DFT results

- Ga3AsSb2 in P3m1: GGA-PBE length of lattice vector a 4.292 Å, c 10.50 Å, theoretical density 5.228 g/cm^3, mean NN distance 2.588 Å, shortest nearest-neighbor distance 2.492 Å